Computed values

| Compound | Case | Method | Result |
|---|---|---|---|
| originally bare monoclinic HfO2(-111) to which HBr has been added at 0.8 per nm² | recoil ejection of H from the surface, H atom 0.39 Å below the topmost atom, with 1 H-O bond to the surface, 5.704 eV recoil along the outward surface normal, 1.31 nm² cell, 0 K, single trajectory | r²SCAN molecular dynamics | force pulling the H back (at 1.74 fs) 5.38 eV/Å; force pulling the H back (at 4.18 fs) 4.06 eV/Å; force pulling the H back (at 9.28 fs) 0.55 eV/Å; force pulling the H back (at 18.51 fs) 0.01 eV/Å |
| Si(111), with one H on each top Si atom, then modified (added HCl: 5.2 per nm²) | recoil ejection of H from the surface, kick along the outward normal to the H atom, which has 1 H-Si bond to the surface and lies 2.27 Å below the highest atom, 1.15 nm² cell at 0 K, one trajectory after a recoil of 4.203 eV | r²SCAN molecular dynamics | force pulling the H back (at 1.94 fs) 1.92 eV/Å; force pulling the H back (at 4.11 fs) 2.66 eV/Å; force pulling the H back (at 6.85 fs) 2.46 eV/Å; force pulling the H back (at 11.13 fs) 0.93 eV/Å; force pulling the H back (at 17.61 fs) 0.34 eV/Å; force pulling the H back (at 29.04 fs) -0.09 eV/Å |